With MACE-MPA-0 (machine-learned potential), we obtain for Mg5ZnO6 (P4/mmm) a single-crystal elastic constant C44 of 123.0 GPa.